DFT results

Hf/N-terminated HfN(100) with adsorbed HfCl4 | rev-vdW-DF2 (remark: this method missed its lab check on binding energies; the program warned about an electronic state) | ΔG_ads (harmonic approximation, 200 °C, 10 Pa) -2.92 eV | ΔG_ads (harmonic approximation, 300 °C, 10 Pa) -2.64 eV | ΔG_ads (harmonic approximation, 400 °C, 10 Pa) -2.36 eV